Relaxed structures from a DFT study of SiIN(CH3)2 adsorbed on Mo/Si-terminated tetragonal MoSi2(110)

They can include metastable forms and reference structures, such as a clean host or a free molecule. Learned potentials proposed many of the starting structures, and made any amorphous part.

A slab (C2H6IMo28NSi57), relaxed in rev-vdW-DF2 with the first 42 atoms held:
95
Lattice="12.0174 0 0 -6.0044 10.4182 0 0 0 25" pbc="T T F"
Si 10.746 0.245 6
Mo 8.155 0.744 6
Si 5.564 1.243 6
Si 3.021 1.733 6
Mo 0.43 2.232 6
Si 9.857 2.732 6
Si 7.314 3.222 6
Mo 4.723 3.721 6
Si 2.132 4.22 6
Si -0.411 4.71 6
Mo -3.002 5.209 6
Si 6.424 5.708 6
Si 3.881 6.198 6
Mo 1.29 6.697 6
Si -1.301 7.197 6
Si -3.844 7.686 6
Mo 5.583 8.186 6
Si 2.992 8.685 6
Si 0.449 9.175 6
Mo -2.142 9.674 6
Si -4.733 10.173 6
Mo 0 0 8.274
Si 9.426 0.499 8.274
Si 6.884 0.989 8.274
Mo 4.293 1.488 8.274
Si 1.702 1.988 8.274
Si -0.841 2.477 8.274
Mo 8.585 2.977 8.274
Si 5.994 3.476 8.274
Si 3.451 3.966 8.274
Mo 0.86 4.465 8.274
Si -1.731 4.964 8.274
Si 7.744 5.454 8.274
Mo 5.153 5.953 8.274
Si 2.562 6.452 8.274
Si 0.019 6.942 8.274
Mo -2.572 7.441 8.274
Si 6.854 7.941 8.274
Si 4.312 8.431 8.274
Mo 1.721 8.93 8.274
Si -0.871 9.429 8.274
Si -3.413 9.919 8.274
Mo 8.156 0.739 10.508
Mo 0.432 2.232 10.508
Mo 4.722 3.724 10.506
Mo 1.29 6.694 10.508
Mo 5.582 8.188 10.509
Mo -2.142 9.683 10.502
Si 10.742 0.245 10.562
Si 5.573 1.245 10.553
Si 3.018 1.738 10.555
Si 9.85 2.728 10.589
Si 7.318 3.218 10.591
Si 2.139 4.219 10.561
Si -0.413 4.708 10.576
Mo 9.014 5.205 10.612
Si 6.425 5.709 10.576
Si 3.875 6.202 10.56
Si -1.299 7.199 10.592
Si -3.844 7.691 10.59
Si 2.993 8.679 10.557
Si 0.443 9.169 10.55
Si -4.732 10.173 10.557
Mo 4.294 1.497 12.695
Mo 0.883 4.453 12.711
Mo 5.13 5.965 12.711
Mo 1.715 8.918 12.7
Mo -6.004 10.417 12.712
Si 9.4 0.451 12.796
Si 6.894 0.945 12.798
Si 1.685 1.987 12.814
Si -0.806 2.474 12.783
Mo 8.567 2.882 12.826
Si 5.956 3.49 12.786
Si 3.476 3.975 12.823
Si 2.536 6.444 12.818
Si 0.054 6.94 12.818
Mo -2.553 7.543 12.779
Si 6.821 7.953 12.816
Si 4.328 8.433 12.809
Si -0.872 9.483 12.788
Si -3.394 9.978 12.785
Si -1.647 4.972 12.986
Si 7.671 5.502 12.985
Si 8.944 4.846 14.862
N 8.583 2.996 15.075
H -1.368 2.579 15.388
H 6.512 3.39 15.386
I -2.49 7.826 15.564
H 9.548 1.205 15.696
H 7.012 1.702 15.696
C 9.668 2.297 15.798
C 7.313 2.758 15.797
H 9.648 2.559 16.87
H 7.43 2.995 16.869

A slab (C2H6IMo28NSi57), relaxed in rev-vdW-DF2 with the first 42 atoms held:
95
Lattice="12.0174 0 0 -6.0044 10.4182 0 0 0 25" pbc="T T F"
Si 10.746 0.245 6
Mo 8.155 0.744 6
Si 5.564 1.243 6
Si 3.021 1.733 6
Mo 0.43 2.232 6
Si 9.857 2.732 6
Si 7.314 3.222 6
Mo 4.723 3.721 6
Si 2.132 4.22 6
Si -0.411 4.71 6
Mo -3.002 5.209 6
Si 6.424 5.708 6
Si 3.881 6.198 6
Mo 1.29 6.697 6
Si -1.301 7.197 6
Si -3.844 7.686 6
Mo 5.583 8.186 6
Si 2.992 8.685 6
Si 0.449 9.175 6
Mo -2.142 9.674 6
Si -4.733 10.173 6
Mo 0 0 8.274
Si 9.426 0.499 8.274
Si 6.884 0.989 8.274
Mo 4.293 1.488 8.274
Si 1.702 1.988 8.274
Si -0.841 2.477 8.274
Mo 8.585 2.977 8.274
Si 5.994 3.476 8.274
Si 3.451 3.966 8.274
Mo 0.86 4.465 8.274
Si -1.731 4.964 8.274
Si 7.744 5.454 8.274
Mo 5.153 5.953 8.274
Si 2.562 6.452 8.274
Si 0.019 6.942 8.274
Mo -2.572 7.441 8.274
Si 6.854 7.941 8.274
Si 4.312 8.431 8.274
Mo 1.721 8.93 8.274
Si -0.871 9.429 8.274
Si -3.413 9.919 8.274
Si 10.77 0.239 10.532
Si 5.54 1.248 10.537
Mo 0.428 2.241 10.509
Mo 4.714 3.717 10.517
Mo -3.001 5.211 10.505
Mo 1.291 6.693 10.503
Mo 5.589 8.182 10.508
Mo -2.142 9.678 10.517
Si -4.716 10.168 10.55
Mo 8.157 0.743 10.581
Si 2.997 1.741 10.561
Si 9.857 2.736 10.604
Si 7.318 3.226 10.595
Si 2.131 4.228 10.566
Si -0.417 4.713 10.567
Si 6.429 5.705 10.562
Si 3.879 6.204 10.562
Si -1.294 7.194 10.562
Si -3.843 7.68 10.563
Si 2.993 8.68 10.604
Si 0.452 9.17 10.6
Mo 0.862 4.495 12.714
Mo 5.154 5.948 12.709
Mo -2.57 7.42 12.707
Mo -5.953 10.409 12.69
Si 9.62 0.484 12.788
Si 6.711 1.047 12.773
Mo 4.252 1.498 12.753
Si 1.661 2.002 12.818
Mo 8.576 2.954 12.792
Si 5.945 3.513 12.837
Si 3.462 3.998 12.806
Si -1.763 4.938 12.809
Si 7.766 5.427 12.811
Si 2.546 6.487 12.814
Si 0.048 6.966 12.808
Si 6.849 7.939 12.816
Si 4.376 8.42 12.845
Mo 1.721 8.945 12.798
Si -0.926 9.405 12.849
Si -3.381 9.882 12.822
Si -0.772 2.481 12.869
Si 8.139 0.651 14.513
I 4.499 1.484 15.556
N 8.314 0.712 16.215
H 8.753 2.773 16.238
H 1.856 9.086 16.457
C 8.451 1.973 16.93
C 1.927 10.005 17.057
H 7.497 2.269 17.405
H 0.945 10.18 17.536
H 9.221 1.883 17.716
H 2.68 9.849 17.849

A slab (C2H6IMo28NSi57), relaxed in rev-vdW-DF2 with the first 42 atoms held:
95
Lattice="12.0174 0 0 -6.0044 10.4182 0 0 0 25" pbc="T T F"
Si 10.746 0.245 6
Mo 8.155 0.744 6
Si 5.564 1.243 6
Si 3.021 1.733 6
Mo 0.43 2.232 6
Si 9.857 2.732 6
Si 7.314 3.222 6
Mo 4.723 3.721 6
Si 2.132 4.22 6
Si -0.411 4.71 6
Mo -3.002 5.209 6
Si 6.424 5.708 6
Si 3.881 6.198 6
Mo 1.29 6.697 6
Si -1.301 7.197 6
Si -3.844 7.686 6
Mo 5.583 8.186 6
Si 2.992 8.685 6
Si 0.449 9.175 6
Mo -2.142 9.674 6
Si -4.733 10.173 6
Mo 0 0 8.274
Si 9.426 0.499 8.274
Si 6.884 0.989 8.274
Mo 4.293 1.488 8.274
Si 1.702 1.988 8.274
Si -0.841 2.477 8.274
Mo 8.585 2.977 8.274
Si 5.994 3.476 8.274
Si 3.451 3.966 8.274
Mo 0.86 4.465 8.274
Si -1.731 4.964 8.274
Si 7.744 5.454 8.274
Mo 5.153 5.953 8.274
Si 2.562 6.452 8.274
Si 0.019 6.942 8.274
Mo -2.572 7.441 8.274
Si 6.854 7.941 8.274
Si 4.312 8.431 8.274
Mo 1.721 8.93 8.274
Si -0.871 9.429 8.274
Si -3.413 9.919 8.274
Mo 8.157 0.738 10.504
Mo 0.433 2.235 10.506
Mo 4.724 3.732 10.529
Mo 1.293 6.699 10.509
Mo 5.574 8.183 10.516
Mo -2.142 9.671 10.523
Si 10.746 0.248 10.557
Si 5.566 1.24 10.564
Si 3.021 1.735 10.566
Si 9.86 2.727 10.569
Si 7.311 3.209 10.575
Si 2.138 4.217 10.565
Si -0.405 4.713 10.563
Mo -2.999 5.216 10.561
Si 6.412 5.72 10.564
Si 3.866 6.204 10.572
Si -1.289 7.202 10.575
Si -3.847 7.69 10.578
Si 2.992 8.684 10.567
Si 0.446 9.177 10.574
Si -4.731 10.177 10.566
Mo 12.011 0.007 12.713
Mo 4.292 1.485 12.712
Mo 8.593 2.946 12.728
Mo 0.873 4.462 12.711
Mo 1.721 8.931 12.718
Si 9.411 0.481 12.805
Si 6.911 0.983 12.808
Si 1.679 1.992 12.812
Si -0.816 2.477 12.816
Si 5.936 3.437 12.843
Si 3.471 3.966 12.838
Si -1.682 4.948 12.827
Si 7.664 5.321 12.792
Mo 5.163 5.969 12.773
Si 2.536 6.447 12.832
Si 0.065 6.941 12.837
Mo -2.583 7.462 12.777
Si 6.833 7.99 12.803
Si 4.328 8.451 12.818
Si -0.906 9.421 12.848
Si -3.398 9.924 12.838
Si -3.185 6.067 14.726
I 5.933 6.059 15.53
N -2.492 5.232 16.059
H -0.874 6.583 16.121
H 8.033 3.753 16.2
H -0.409 4.861 16.241
H 9.712 3.134 16.261
C -1.17 5.61 16.54
C 9.044 3.961 16.575
H -1.166 5.687 17.641
H 9.01 3.974 17.679

A slab (C2H6IMo28NSi57), relaxed in rev-vdW-DF2 with the first 42 atoms held:
95
Lattice="12.0174 0 0 -6.0044 10.4182 0 0 0 25" pbc="T T F"
Si 10.746 0.245 6
Mo 8.155 0.744 6
Si 5.564 1.243 6
Si 3.021 1.733 6
Mo 0.43 2.232 6
Si 9.857 2.732 6
Si 7.314 3.222 6
Mo 4.723 3.721 6
Si 2.132 4.22 6
Si -0.411 4.71 6
Mo -3.002 5.209 6
Si 6.424 5.708 6
Si 3.881 6.198 6
Mo 1.29 6.697 6
Si -1.301 7.197 6
Si -3.844 7.686 6
Mo 5.583 8.186 6
Si 2.992 8.685 6
Si 0.449 9.175 6
Mo -2.142 9.674 6
Si -4.733 10.173 6
Mo 0 0 8.274
Si 9.426 0.499 8.274
Si 6.884 0.989 8.274
Mo 4.293 1.488 8.274
Si 1.702 1.988 8.274
Si -0.841 2.477 8.274
Mo 8.585 2.977 8.274
Si 5.994 3.476 8.274
Si 3.451 3.966 8.274
Mo 0.86 4.465 8.274
Si -1.731 4.964 8.274
Si 7.744 5.454 8.274
Mo 5.153 5.953 8.274
Si 2.562 6.452 8.274
Si 0.019 6.942 8.274
Mo -2.572 7.441 8.274
Si 6.854 7.941 8.274
Si 4.312 8.431 8.274
Mo 1.721 8.93 8.274
Si -0.871 9.429 8.274
Si -3.413 9.919 8.274
Mo 8.153 0.744 10.508
Mo 0.429 2.237 10.508
Mo 4.722 3.712 10.502
Mo -3.001 5.206 10.509
Mo 1.291 6.701 10.508
Mo -2.142 9.671 10.506
Si 10.752 0.248 10.588
Si 5.567 1.238 10.555
Si 3.012 1.731 10.553
Si 9.86 2.731 10.562
Si 7.312 3.221 10.557
Si 2.138 4.225 10.55
Si -0.413 4.715 10.557
Si 6.424 5.703 10.59
Si 3.88 6.196 10.591
Si -1.295 7.192 10.56
Si -3.845 7.685 10.576
Mo 5.583 8.189 10.612
Si 2.993 8.686 10.576
Si 0.441 9.176 10.561
Si -4.737 10.176 10.591
Mo 4.29 1.479 12.695
Mo 8.584 2.977 12.712
Mo 0.866 4.476 12.699
Mo -2.55 7.429 12.711
Mo 1.697 8.941 12.711
Mo 0.016 0.094 12.826
Si 9.39 0.502 12.782
Si 6.899 0.989 12.814
Si 1.69 2.03 12.798
Si -0.815 2.526 12.796
Si 5.974 3.416 12.785
Si 3.452 3.91 12.788
Si -1.748 4.961 12.809
Si 7.776 5.441 12.816
Mo 5.134 5.851 12.778
Si 2.527 6.454 12.818
Si 0.044 6.95 12.818
Si -0.896 9.419 12.823
Si -3.376 9.904 12.787
Si 6.927 7.893 12.985
Si 4.227 8.421 12.985
Si 5.653 8.545 14.861
N 6.006 10.398 15.074
H 9.94 0.385 15.381
H -3.938 10.02 15.389
I 5.076 5.565 15.564
H 1.551 1.285 15.703
H -0.984 1.765 15.695
C 1.259 0.225 15.8
C 10.919 0.672 15.795
H 10.937 0.407 16.866
H -4.864 10.402 16.871

A slab (C2H6IMo28NSi57), relaxed in rev-vdW-DF2 with the first 42 atoms held:
95
Lattice="12.0174 0 0 -6.0044 10.4182 0 0 0 25" pbc="T T F"
Si 10.746 0.245 6
Mo 8.155 0.744 6
Si 5.564 1.243 6
Si 3.021 1.733 6
Mo 0.43 2.232 6
Si 9.857 2.732 6
Si 7.314 3.222 6
Mo 4.723 3.721 6
Si 2.132 4.22 6
Si -0.411 4.71 6
Mo -3.002 5.209 6
Si 6.424 5.708 6
Si 3.881 6.198 6
Mo 1.29 6.697 6
Si -1.301 7.197 6
Si -3.844 7.686 6
Mo 5.583 8.186 6
Si 2.992 8.685 6
Si 0.449 9.175 6
Mo -2.142 9.674 6
Si -4.733 10.173 6
Mo 0 0 8.274
Si 9.426 0.499 8.274
Si 6.884 0.989 8.274
Mo 4.293 1.488 8.274
Si 1.702 1.988 8.274
Si -0.841 2.477 8.274
Mo 8.585 2.977 8.274
Si 5.994 3.476 8.274
Si 3.451 3.966 8.274
Mo 0.86 4.465 8.274
Si -1.731 4.964 8.274
Si 7.744 5.454 8.274
Mo 5.153 5.953 8.274
Si 2.562 6.452 8.274
Si 0.019 6.942 8.274
Mo -2.572 7.441 8.274
Si 6.854 7.941 8.274
Si 4.312 8.431 8.274
Mo 1.721 8.93 8.274
Si -0.871 9.429 8.274
Si -3.413 9.919 8.274
Mo 8.154 0.753 10.52
Mo 0.434 2.234 10.519
Mo 4.724 3.719 10.506
Mo 1.295 6.694 10.514
Mo 5.575 8.187 10.506
Mo -2.146 9.668 10.52
Si 10.741 0.243 10.569
Si 5.565 1.242 10.566
Si 3.021 1.729 10.568
Si 9.859 2.724 10.579
Si 7.307 3.217 10.577
Si 2.148 4.215 10.563
Si -0.392 4.717 10.563
Mo -2.992 5.216 10.566
Si 6.414 5.712 10.55
Si 3.874 6.199 10.563
Si -1.297 7.2 10.597
Si -3.857 7.694 10.559
Si 2.994 8.69 10.559
Si 0.444 9.175 10.563
Si -4.734 10.174 10.572
Mo 4.287 1.475 12.718
Mo 0.892 4.465 12.725
Mo 5.145 5.959 12.708
Mo 1.724 8.932 12.706
Mo 6.013 10.414 12.724
Si 9.385 0.494 12.829
Si 6.895 0.96 12.818
Si 1.686 1.988 12.828
Si -0.802 2.427 12.83
Mo 8.557 2.97 12.775
Si 5.949 3.469 12.813
Si 3.494 3.955 12.822
Si -1.65 4.819 12.811
Si 7.685 5.484 12.777
Si 2.544 6.466 12.818
Si 0.059 6.968 12.841
Mo -2.591 7.458 12.792
Si 6.809 7.944 12.829
Si 4.327 8.428 12.813
Si -0.888 9.433 12.831
Si -3.397 9.908 12.826
Si -2.029 6.08 14.784
H 0.988 4.911 15.123
I 8.625 3.726 15.565
H -0.37 3.957 15.838
C 0.2 4.89 15.937
N -0.663 6.046 15.851
H 0.865 7.518 15.968
H -0.794 8.111 16.248
C -0.111 7.268 16.427
H 0.752 4.869 16.892
H 0.034 7.155 17.516
